Computed values

According to DFT-PBE, Mg3In [R-3m] has a net magnetic moment of 0.00 μB per atom. According to r2SCAN+U, iron(III) oxyfluoride [P-6m2] has a density of 4.08 g/cm³. As measured, FeOF (rutile, P42/mnm) has a density of 4.53 g/cm³ (directly observed density). According to DFT (r2SCAN), Ra2NdBiO6 [I4/m] has a formation energy of -2.54 eV per atom. According to optB88-vdW, BeIn2Te4 [I-4] has a net magnetic moment of 0.00 μB per atom. According to r2SCANh, CuB2PS2 [Cc] has a net magnetic moment of 0.00 μB per atom. At the DFT (r2SCAN) level, Sn [I41/a] shows a net magnetic moment of 0.00 μB per atom. According to r2SCAN+rVV10, RbNiIO6 [P312] has a density of 4.52 g/cm³, an energy above competing phases of 7 meV/atom and a cohesive energy of 3.61 eV/atom. At the DFT (r2SCAN) level, LuScNi4 [F-43m] shows a net magnetic moment of 0.00 μB per atom. According to r2SCAN+U, lithium cobalt orthosilicate [I-4] has a formation energy of -2.43 eV per atom. According to an independent-particle absorption spectrum (r2SCAN+rVV10, shifted to HSE06's gap), arsenious oxide [Fdd2] (gap: HSE06, wavelength: 589, thickness: 500) has a Abbe number of 28.1. According to r2SCAN disordered spins, mean field, Gd2Mg3Ru [P4/mmm] (transition: Néel) has a mean-field Néel temperature from disordered spins of 78 K. According to DFT (r2SCAN), CrAl [Pm-3m] has a volume of 14.5 Å³ per atom. At the r2SCAN+U level, Ba2CoRuO6 [C2/m] shows a volume of 13.3 Å³ per atom. According to hybrid DFT (HSE06), LaPd3S4 [Pm-3n] has a calculated band gap of 0.00 eV. At the DFT-PBE level, LuReO2N2 [Cmcm] shows a volume of 15.8 Å³ per atom. At the r2SCAN+rVV10 level, Ag2PbSiS4 [I-42m] shows a formation energy of -0.53 eV per atom.